PbFI (space group P4/nmm); RS-DDH; calculated smallest direct gap: 3.633 eV